Calculated properties

With rev-vdW-DF2, we obtain for the reaction Ru(dmbd)(CO)* → Ru(dmbd)* + CO* on Ru(0001) (dmbd: 2,3-dimethylbutadiene) a transition-state Ru–C bond length for the bond being broken of 2.79 Å, a TS imaginary mode frequency with a frozen slab (absolute value) of 28 cm⁻¹, a q_ads(TS), net Bader charge of -0.11 e and a ΔE_ZPE‡ for the forward reaction of 0.07 eV.